Simulation summary

Crystal  System  Theory  Remark  ⁶⁹Ga principal hyperfine coupling constant (smallest in magnitude) [MHz]  Middle principal value of A(⁶⁹Ga) by magnitude [MHz]  ⁶⁹Ga principal hyperfine coupling constant (largest in magnitude) [MHz]
hexagonal GaN  Cr incorporated on the Ga sublattice, charge 0, spin 3/2, about C1 symmetry, nucleus: Ga with 4 N at 1.92 to 1.95 Å, 3.23 Å from the atom with the most spin  hybrid DFT (HSE06)  the isotropic part lacks core polarization  22.9  24.1  27.3